Simulation summary

At the r2SCAN with HSE06 band edges level, gadolinium incorporated on the gallium sublattice (Gd$_{Ga}$) in luzonite Ga$_{0.75}$Al$_{0.25}$As (ordered alloy, elemental reference states for all atomic chemical potentials) (remark: the guest's 4f shell is frozen; not checked against measurements) shows a formation energy with Fermi level in mid gap of -0.36 eV and a most stable charge with Fermi level in mid gap of 0.00 e.
According to rev-vdW-DF2 with HSE06 band edges, zirconium incorporated on the magnesium sublattice (Zr$_{Mg}$) in cubic ordered Mg$_{0.75}$Cd$_{0.25}$Te (P$\bar{4}$3m) (ordered alloy, elemental reference states for all atomic chemical potentials) (remark: not checked against measurements) has a formation energy with Fermi level in mid gap of 1.69 eV and a most stable charge with Fermi level in mid gap of 1 e.
At the r2SCAN+rVV10 with HSE06 band edges level, nickel at an interstitial site (Ni$_{i}$) in rhombohedral Sb$_2$Te$_3$ (Δμ$_i$ = 0 for all elements, relative to the elemental phases) (remark: an unsure finite-size correction; a lower state may be missing; not checked against measurements) shows a formation energy with Fermi level in mid gap of 0.75 eV and a most stable charge with Fermi level in mid gap of 0.00 e.
At the HSE06 level, Er on Zn's site in Zn4SeS3 (P-43m) (an ordered alloy, with the pure elements as reservoirs) (remark: the guest's 4f shell is frozen; not checked against measurements) shows a formation energy with Fermi level in mid gap of -1.71 eV, a most stable charge with Fermi level in mid gap of 1 e and a formation energy with Fermi level at valence band top (charge +1) of -3.23 eV.
At the r2SCAN with HSE06 band edges + a polaron self-interaction correction level, silver incorporated on the aluminum sublattice (Ag$_{Al}$) in monoclinic Al$_7$BN$_8$ (Cm) (ordered alloy, Wyckoff position 4b coordinated by 4 N atoms at 1.90 Å on average, using elemental reservoirs) (remark: not checked against measurements) shows a formation energy with Fermi level in mid gap of 6.97 eV and a most stable charge with Fermi level in mid gap of -1 e.
At the rev-vdW-DF2 with HSE06 band edges level, platinum at an interstitial site (Pt$_{i}$) in wurtzite InN (Δμ$_i$ = 0 for all elements, relative to the elemental phases) (remark: an unsure finite-size correction; a lower state may be missing; not checked against measurements) shows a formation energy with Fermi level in mid gap of 3.18 eV and a most stable charge with Fermi level in mid gap of 2 e.
At the rev-vdW-DF2 with HSE06 band edges level, tungsten incorporated on the aluminum sublattice (W$_{Al}$) in cubic ordered Ga$_{0.75}$Al$_{0.25}$P (P$\bar{4}$3m) (ordered alloy, elemental reference states for all atomic chemical potentials) (remark: not checked against measurements) shows a formation energy with Fermi level in mid gap of 3.62 eV and a most stable charge with Fermi level in mid gap of 0.00 e.
At the HSE06 level, silicon incorporated on the selenium sublattice (Si$_{Se}$) in triclinic ordered GeSe$_{0.75}$S$_{0.25}$ (P$\bar{1}$) (ordered alloy phase, 2i site with 3 Ge in the first coordination shell, ⟨d⟩ = 2.57 Å, atoms exchanged with pure-element reservoirs) (remark: not checked against measurements) shows a formation energy with Fermi level in mid gap of 2.36 eV, a most stable charge with Fermi level in mid gap of -2 e, a formation energy with Fermi level at valence band top (charge +4) of 1.73 eV, a formation energy with Fermi level at valence band top (charge +2) of 2.00 eV, a formation energy with Fermi level at valence band top (charge 0) of 2.64 eV and a formation energy with Fermi level at valence band top (charge -1) of 3.23 eV.
At the HSE06 level, rhenium incorporated on the hafnium sublattice (Re$_{Hf}$) in ordered Hf$_{0.5}$Zr$_{0.5}$O$_2$ (P$\bar{1}$) (ordered alloy, elemental reference states for all atomic chemical potentials) (remark: a hybrid suits this metal reservoir poorly; not checked against measurements) shows a formation energy with Fermi level in mid gap of 7.49 eV, a most stable charge with Fermi level in mid gap of 1 e, a formation energy with Fermi level at valence band top (charge +3) of 1.47 eV, a formation energy with Fermi level at valence band top (charge +2) of 2.84 eV, a formation energy with Fermi level at valence band top (charge +1) of 4.76 eV and a formation energy with Fermi level at valence band top (charge 0) of 7.73 eV.
At the HSE06 level, phosphorus at an interstitial site (P$_{i}$) in zinc blende ZnS (Δμ$_i$ = 0 for all elements, relative to the elemental phases) (remark: a lower state may be missing; not checked against measurements) shows a formation energy with Fermi level in mid gap of 4.05 eV, a most stable charge with Fermi level in mid gap of 0.00 e, a formation energy with Fermi level at valence band top (charge +3) of 1.37 eV, a formation energy with Fermi level at valence band top (charge +1) of 2.50 eV, a formation energy with Fermi level at valence band top (charge 0) of 4.05 eV and a formation energy with Fermi level at valence band top (charge -1) of 6.13 eV.
At the r2SCAN+rVV10 with HSE06 band edges level, interstitial Pt in rock-salt PbSe (Fm-3m) (with the pure elements as reservoirs) (remark: a lower state may be missing; not checked against measurements) shows a formation energy with Fermi level in mid gap of 1.22 eV and a most stable charge with Fermi level in mid gap of 0.00 e.
At the rev-vdW-DF2 with HSE06 band edges level, lithium incorporated on the indium sublattice (Li$_{In}$) in cubic ordered In$_{0.25}$Al$_{0.75}$P (P$\bar{4}$3m) (ordered alloy, elemental reference states for all atomic chemical potentials) (remark: not checked against measurements) shows a formation energy with Fermi level in mid gap of 0.82 eV and a most stable charge with Fermi level in mid gap of -2 e.
At the HSE06 level, boron incorporated on the lithium sublattice (B$_{Li}$) in ferroelectric LiNbO$_3$ (R3c) (Δμ$_i$ = 0 for all elements, relative to the elemental phases) (remark: not checked against measurements) shows a formation energy with Fermi level in mid gap of -0.49 eV.
At the rev-vdW-DF2 with HSE06 band edges level, yttrium incorporated on the cadmium sublattice (Y$_{Cd}$) in zinc blende CdTe (Δμ$_i$ = 0 for all elements, relative to the elemental phases) (remark: not checked against measurements) shows a formation energy with Fermi level in mid gap of -1.59 eV and a most stable charge with Fermi level in mid gap of 1 e.
According to rev-vdW-DF2 with HSE06 band edges, platinum incorporated on the antimony sublattice (Pt$_{Sb}$) in monoclinic BiSbTe$_3$ (P2/m) (ordered alloy, elemental reference states for all atomic chemical potentials) (remark: an unsure finite-size correction; not checked against measurements) has a formation energy with Fermi level in mid gap of 0.46 eV and a most stable charge with Fermi level in mid gap of 1 e.
At the r2SCAN with HSE06 band edges level, vanadium (V, which isn't a vacancy) on Ta's site in ferroelectric LiTaO3 (R3c) (with the pure elements as reservoirs) (remark: not checked against measurements) shows a formation energy with Fermi level in mid gap of 2.62 eV and a most stable charge with Fermi level in mid gap of 0.00 e.